Computed values

At the r2SCAN level, AsReS [Pmn21, no. 31] shows a bulk modulus of 167 GPa.